Calculated properties

Compound & Case & Method & Remark & Stable defect charge state q from VBM to CBM of Si [e] \\
\hline
H-decorated In_Si near the (001) Si–Si3N4 interface & located in Si, interface 1 at a distance of 3.9 Å & r2SCAN & one site in one model; shallow levels aren't counted & 0.00 \\
an N dangling bond (backed by two Si) with S in place of the N near the interface of Si2N2O on Si(001) & 3.2 Å into the amorphous Si2N2O from interface 2 & r2SCAN & one site in one model; shallow levels aren't counted & 0.00 \\
interstitial F near the interface of HfO2/SiO2 on Si(001) (model 2) & 0.2 Å into the amorphous SiO2 from interface 3, the second interface of SiO2 with HfO2, bonded to 1 Hf at charge -1 & TASK & one site in one model; shallow levels aren't counted & -1 \\
Ge on Si's site near the interface of SiO2 on Si(001) (model 3) & 1.6 Å into the amorphous SiO2 from interface 2, at a site bonded to 4 O & r2SCAN & one site in one model; shallow levels aren't counted & 0.00 \\
O vacancy with added H and Cl near the interface of Si4O5N2 on Si(001) & z = 0.3 Å into amorphous Si4O5N2, with z = 0 at interface 1 & r2SCAN & one site in one model; shallow levels aren't counted; its depth differs with its charge & 0.00 \\
interstitial O near the Al2O3/Si(001) interface & 7.7 Å into the Si from interface 2, the lower (001) face of Si against Al2O3, bonded to 2 Si at charge 0 & HISS & one site in one model; shallow levels aren't counted & 0.00 \\
Si dangling bond (Si_3≡Si•) with added O near the HfO2/Si(001) interface & 0.7 Å inside the Si from interface 2, where its bottom (001) surface meets HfO2 & HSE06 & one site in one model; shallow levels aren't counted; a lower structure may be missing; the passivant also bonds to other atoms & -1 \\